Pd$_2$CuIn in Fm$\bar{3}$m, No. 225
functional: PBEsol
atomic volume: 15.0 Å³ per atom